AlN (aluminum nitride), Al-site Be adjacent to Al-site Ti, charge 0, atom: Ti with 4 N at 1.88 to 1.97 Å, part of the defect
functional: HSE06 ΔSCF on r²SCAN geometries
remark: such values missed their lab check, which had only other elements
Ti 2p core-level binding energy shift relative to substitutional Ti on the Al site in charge state +1: -0.65 eV

monoclinic HfO2 (P21/c), Ca on Hf's site next to Ti on Hf's site, charge -2, atom: Ti with 7 O at 1.78 to 2.56 Å, part of the defect
functional: r²SCAN ΔSCF
remark: such values missed their lab check, which had only other elements
Ti 2p core-level binding energy shift relative to substitutional Ti on the Hf site in charge state 0: -0.58 eV
initial-state component of the Ti 2p XPS chemical shift, referenced to titanium substituting for hafnium in the 0 charge state: -0.77 eV
final-state contribution to the Ti 2p core-level shift relative to Ti on the Hf site in charge state 0: 0.19 eV

HfZrO$_{4}$ (HZO) (Pc, No. 7), Hf-site Al adjacent to Hf-site Ti, polar orthorhombic phase, Hf and Zr in alternate (001) planes, charge -1, atom: Ti with 7 O at 1.88 to 2.60 Å, part of the defect
functional: r²SCAN ΔSCF
remark: such values missed their lab check, which had only other elements
Ti 2p core-level binding energy shift relative to substitutional Ti on the Hf site in charge state 0: -0.38 eV
initial-state component of the Ti 2p XPS chemical shift, referenced to titanium substituting for hafnium in the 0 charge state: -0.50 eV
final-state contribution to the Ti 2p core-level shift relative to Ti on the Hf site in charge state 0: 0.12 eV